Simulation summary

Calculations on a neutral vacant Y site (Va<sub>Y</sub>) in SrCa<sub>2</sub>YPt intermetallic [P4/mmm] (30-site supercell) with DFT-r2SCAN yield a mean outward shift of the defect site's first shell of neighbours of -0.120 Å and a largest shift of a host atom of 0.926 Å.
With DFT-HSE06, we obtain for a neutral O vacancy (site 2 of 2) in NaIO3 [Pnma] (40-atom cell) a mean outward shift of the defect site's first shell of neighbours of -0.110 Å and a largest shift of a host atom of 0.284 Å.
With DFT-r2SCAN, we obtain for a neutral vacant Au site (Va<sub>Au</sub>) (5-fold site) in Ba<sub>2</sub>PdAu<sub>3</sub>Zn<sub>4</sub> intermetallic [P-4m2] (30-site supercell) a mean outward shift of the defect site's first shell of neighbours of -0.090 Å and a largest shift of a host atom of 0.308 Å.
With DFT-PBEsol, we obtain for a neutral vacant Te site (Va<sub>Te</sub>) (next to 2 Mn and 4 Sn) in manganese tin telluride (MnSn<sub>4</sub>Te<sub>5</sub>) [I4] (30-site supercell) (remark: not the ground state) a mean outward shift of the defect site's first shell of neighbours of -0.095 Å and a largest shift of a host atom of 0.633 Å.
Calculations on neutral Pd on the Sn site (Pd<sub>Sn</sub>) in Pd<sub>8</sub>AuSn<sub>2</sub> intermetallic [Immm] (33-site supercell) with DFT-r2SCAN yield a mean outward shift of the defect site's first shell of neighbours of -0.004 Å and a largest shift of a host atom of 0.023 Å.
With DFT-r2SCAN, we obtain for a neutral vacant Si site (Va<sub>Si</sub>) in Zr<sub>4</sub>SiC<sub>2</sub> [P2<sub>1</sub>/m] (28-site supercell) a mean outward shift of the defect site's first shell of neighbours of -0.083 Å and a largest shift of a host atom of 0.221 Å.
With r²SCAN+rVV10, we obtain for neutral Ge on the Bi site (Ge<sub>Bi</sub>) in Ge<sub>2</sub>BiGaTe<sub>5</sub> [R3m] (36-site supercell) a mean outward shift of the defect site's first shell of neighbours of -0.080 Å and a largest shift of a host atom of 0.192 Å.
With DFT-PBEsol, we obtain for neutral Fe on the Cr site (Fe<sub>Cr</sub>) in WCrFeAl intermetallic [F-43m] (32-site supercell) a mean outward shift of the defect site's first shell of neighbours of -0.009 Å and a largest shift of a host atom of 0.018 Å.